- α-cristobalite SiO<sub>2</sub>(101) surface with 4.9 single silanol groups per nm², band of the antisymmetric C-H stretch of CH3 bonded to O (4 modes per cell) at the reacting site after the step O-H* + Si(nPr)(OMe)3 → O-Si(nPr)(OMe)2* + MeOH, slab model with a cell area of 1.6 nm²: r²SCAN+rVV10 (remark: such values missed their lab check in r2SCAN+rVV10; the product may have lower forms) lowest harmonic frequency in the band 3090 cm⁻¹, harmonic vibrational frequency of the band's highest mode 3138 cm⁻¹, ν̃_harm (E ⊥ surface) 3098 cm⁻¹, harmonic vibrational frequency (E ∥ surface) 3111 cm⁻¹
- hydrogen-terminated Si(001) 2×1 surface, band of the bend of GeH bonded to B, Ge and two Si (2 modes per cell) at the reacting site after the step BH3(g) + H* → BH2* + H2(g) (at a surface Ge atom next to Ge), slab model with a cell area of 2.4 nm²: r²SCAN+rVV10 (remark: the product may have lower forms) lowest harmonic frequency in the band 522 cm⁻¹, harmonic vibrational frequency of the band's highest mode 554 cm⁻¹
- (0001)-oriented β-Si<sub>3</sub>N<sub>4</sub> with 6.0 NH<sub>2</sub> and 6.0 NH surface species per nm², band of the antisymmetric C-H stretch of CH3 bonded to N (the lower in wavenumber of 2 such; 2 modes per cell) at the reacting site after the step N-H* + Hf(NEtMe)4 → N-Hf(NEtMe)3* + HNEtMe, slab model with a cell area of 1.5 nm²: r²SCAN+rVV10 (remark: such values missed their lab check in r2SCAN+rVV10; the product may have lower forms) lowest harmonic frequency in the band 2942 cm⁻¹, harmonic vibrational frequency of the band's highest mode 2970 cm⁻¹, ν̃_harm (E ⊥ surface) 2943 cm⁻¹, harmonic vibrational frequency (E ∥ surface) 2967 cm⁻¹
- hydroxylated α-Al<sub>2</sub>O<sub>3</sub>(0001) surface with 15.3 bridging OH groups per nm², band of the bend of OH bonded to two Al (the 4th highest in wavenumber of 4 such; 4 modes per cell) at the reacting site before the step O-H* + O-MoF5* → (O)2MoF4* + HF (earlier: MoF6 binds at O-H and loses F as HF), slab model with a cell area of 1.4 nm²: r²SCAN+rVV10 (remark: such values missed their lab check in r2SCAN+rVV10; less sure, as it couples to atoms that were held) lowest harmonic frequency in the band 638 cm⁻¹, harmonic vibrational frequency of the band's highest mode 717 cm⁻¹